{"compound": "clean GaN(10-10) slab", "system": "surface N atom (bonded to 3 Ga, and to B of the adsorbate; level with the adsorbate-free surface's top heavy atom) beside intact adsorbed BF3, coverage 1.01 per nm²", "method": "r2SCAN+rVV10", "remark": "partly dissociated, with a bond stretched by over 18%", "shortest bond length N-Ga [Å]": 1.88, "longest bond length N-Ga [Å]": 1.97, "bond length N-B (to the adsorbate) [Å]": 1.55}
{"compound": "zinc oxide", "system": "C_O center, net spin 0 μB at charge +4 and 1 μB at charge +3", "method": "r²SCAN", "remark": "the same atoms are lower as another defect; one charge is never the lowest (negative U); an unsure charge correction; from an extrapolated curve; such barriers missed their lab check, and real ones can be far lower", "classical capture barrier from the configuration-coordinate curves (electron capture at charge +4) [eV]": 0.00, "Marcus capture barrier (electron capture at charge +4) [eV]": 0.00, "Marcus capture barrier (hole capture at charge +3) [eV]": 0.11}
{"compound": "SiH3Cl* → SiH2Cl* + H* on the Si-terminated tetragonal MoSi2(112) surface with 1.8 C6H6/nm² preadsorbed", "system": "1.65 nm² cell", "method": "harmonic transition-state theory on RPBE//rev-vdW-DF2", "remark": "DFT didn't follow the whole path; the reactant is unbound in this method, so this means little", "log10 of the forward rate constant in s⁻¹ (200 °C)": 7.2, "log10 of the forward rate constant in s⁻¹ (300 °C)": 7.9, "log10 of the forward rate constant in s⁻¹ (400 °C)": 8.4}
{"compound": "Y-doped polar orthorhombic HfO2 (Pca2₁) with Y on 6.25% of cation sites and charge-compensating vacancies on 1.56% of O sites", "system": "(001) film at 0% biaxial strain, one quasi-random Hf30Y2O63 cell, lowest unconstrained path found for polarization reversal in 32 formula units", "method": "PBEsol", "remark": "not checked against measurements; the path passes a structure below both polar states", "switching barrier [meV per formula unit]": 31.3}